Simulation summary

LiPd2H in #227 by optB88-vdW → mean atomic volume 16 Å3/atom
MgMoRh2 in #123 by PBEsol+DMFT → largest persistent d-electron local moment in the paramagnet 0.093 Bohr magnetons, maximum equal-time d-shell moment 1.786 Bohr magnetons, quasiparticle mass renormalization 1.130
TiCuZnIn in Pmmm by DFT-HSE06 (remark: doubtful: it relaxed to a cell whose proportions differ from the given one's by over 8%) → transverse wave speed c_T in a polycrystalline solid 2.494 km/s, Debye temperature from elastic constants 327.7 K
NiAlIn in #216 by MACE-MPA-0 (machine-learned potential) → highest zone-center phonon frequency of the computed cell 224.2 cm-1, NiIn2–NiAl2 mixing energy (Fm-3m endmembers as reference) 75.18 meV atom⁻¹
Hf2As in #139 by DFT-PBEsol → lowest zone-centre optic mode frequency (negative when imaginary) 121.2 cm-1
LaSc2NO2 in #164 by DFT-r2SCAN → mean density of states in a window of roughly ±0.2 eV centred on E_F 0.184 states/eV per atom
Na4Li2PSb in Amm2 by PET-OMat-S (machine-learned potential) (remark: without LO-TO splitting) → highest optical phonon frequency at Γ 533 cm-1
Na2ZnSnSeS3 in #8 by DFT-r2SCAN → highest zone-center phonon frequency of the computed cell 336.4 cm-1, Na2ZnSnS4–Na2ZnSnSe4 mixing energy (I-42m endmembers as reference) 2.398 meV atom⁻¹